Calculated properties

Within r2SCAN+rVV10, C18H8BrClF2O3 (P-1) is found to have a Cl quadrupolar coupling magnitude of 70.5 MHz and a maximum chlorine nuclear quadrupole resonance (NQR) frequency of 35.4 MHz.
FrNa2NbSe4 (I-42m) was studied in r2SCAN+rVV10, where its heat of formation equals -1.19 eV/atom.